| Crystal | Symmetry | Theory | Result |
|---|---|---|---|
| tetragonal Ni | I4/mmm | DFT-r2SCAN | resistivity times mean free path along worst axis 5.33 ×10⁻¹⁶ Ω m²; spin polarisation of current 5 % |
| tetragonal Fe₂ScV | P4/mmm | DFT-r2SCAN | resistivity times mean free path along worst axis 13.1 ×10⁻¹⁶ Ω m²; spin polarisation of current 41 % |
| monoclinic La₃Pt₄Zn₇ | C2/m | DFT-r2SCAN | resistivity times mean free path along worst axis 28.4 ×10⁻¹⁶ Ω m² |
| rhombohedral AgBaMg₂ | R3m | DFT-r2SCAN | resistivity times mean free path along worst axis 32.0 ×10⁻¹⁶ Ω m²; spin polarisation of current -15 % |